Task: estimate the HSE06 on r2SCAN geometries (VASP) result for C on Si's site at the double Shockley stacking fault (6,2) on (0001) in SiC (P63mc) (4H polytype, Zhdanov numbers counted towards the Si face, charge 0, relative to its cubic site in the bulk) (remark: not checked against measurements).
Answer: site energy (0.9 Å from the fault's middle towards the anion face, in cubic stacking) 0.008 eV and site energy (1.6 Å from the fault's middle towards the cation face, in cubic stacking) 0.010 eV